Crystal  Case  Method  Remark  Chemical shift ΔEb of the C 1s core level relative to C with 3 H and one Ga as bonded neighbours in an isolated Ga(CH3)3 molecule [eV]
amorphous HfO2 with 6.7 F per nm²  C atom (bonded to 3 H and Ga; C-Ga 1.94 Å) of intact adsorbed GaMe3, coverage 0.84 per nm²  PBEsol ΔSCF on r²SCAN+rVV10 geometries  not checked against measurements; one small patch, and a learned potential made the glass; the surface is metastable, as it has a lower form  -0.84